DFT results

Compound, Symmetry, Theory, Result
YNiGe, Imm2, r2SCAN, average QTAIM atomic volume of Y 14.9 Å3; average QTAIM atomic volume of Ni 16.9 Å3; average QTAIM atomic volume of Ge 21.3 Å3
YCuAu, Cmcm, r2SCAN, average QTAIM atomic volume of Y 15.0 Å3; average QTAIM atomic volume of Cu 18.8 Å3; average QTAIM atomic volume of Au 25.1 Å3
Zr2Ir3Ge, R-3m, r2SCAN, average QTAIM atomic volume of Zr 13.5 Å3; average QTAIM atomic volume of Ir 19.8 Å3; average QTAIM atomic volume of Ge 13.1 Å3
C16H40Br6Mg4O5, I-4, r²SCAN+rVV10, average QTAIM atomic volume of Mg 5.7 Å3; average QTAIM atomic volume of H 6.8 Å3; average QTAIM atomic volume of C 9.0 Å3; average QTAIM atomic volume of O 13.5 Å3; average QTAIM atomic volume of Br 40.6 Å3
maricite-type NaNiPO4, -, r²SCAN+U, average QTAIM atomic volume of Na 7.5 Å3; average QTAIM atomic volume of Ni 9.5 Å3; average QTAIM atomic volume of P 2.7 Å3; average QTAIM atomic volume of O 13.4 Å3
C14 PrMn2, P63/mmc, r2SCAN, average QTAIM atomic volume of Pr 23.3 Å3; average QTAIM atomic volume of Mn 21.0 Å3
La5Rh3In2, I213, r2SCAN, average QTAIM atomic volume of La 25.1 Å3; average QTAIM atomic volume of Rh 28.2 Å3; average QTAIM atomic volume of In 28.1 Å3
Ag8SnSe6, Pmn21, r2SCAN, average QTAIM atomic volume of Ag 20.7 Å3; average QTAIM atomic volume of Sn 19.5 Å3; average QTAIM atomic volume of Se 27.2 Å3
Sc7Ru2Se2, Imm2, r2SCAN, average QTAIM atomic volume of Sc 13.1 Å3; average QTAIM atomic volume of Ru 35.5 Å3; average QTAIM atomic volume of Se 29.4 Å3
SrCaMnTiO6, P2_1, r²SCAN+U, average QTAIM atomic volume of Sr 14.8 Å3; average QTAIM atomic volume of Ca 11.4 Å3; average QTAIM atomic volume of Mn 6.5 Å3; average QTAIM atomic volume of Ti 6.7 Å3; average QTAIM atomic volume of O 12.0 Å3
CuGa2S4, P-42m, r2SCAN, average QTAIM atomic volume of Cu 13.5 Å3; average QTAIM atomic volume of Ga 12.3 Å3; average QTAIM atomic volume of S 26.0 Å3
Sr4In5Ge2, P2/m, r2SCAN, average QTAIM atomic volume of Sr 22.0 Å3; average QTAIM atomic volume of In 37.2 Å3; average QTAIM atomic volume of Ge 31.8 Å3
CaMg30TiO32, P4/mmm, r²SCAN+U, average QTAIM atomic volume of Ca 9.8 Å3; average QTAIM atomic volume of Mg 4.5 Å3; average QTAIM atomic volume of Ti 9.6 Å3; average QTAIM atomic volume of O 14.2 Å3
Zr4Ni2H9, P-1, r2SCAN, average QTAIM atomic volume of Zr 13.2 Å3; average QTAIM atomic volume of Ni 14.8 Å3; average QTAIM atomic volume of H 5.4 Å3
Pd8Al2Bi, Cm, r2SCAN, average QTAIM atomic volume of Pd 17.9 Å3; average QTAIM atomic volume of Al 6.9 Å3; average QTAIM atomic volume of Bi 18.7 Å3
Cd2PCl2, P2_1/c, r2SCAN, average QTAIM atomic volume of Cd 20.4 Å3; average QTAIM atomic volume of P 24.1 Å3; average QTAIM atomic volume of Cl 28.4 Å3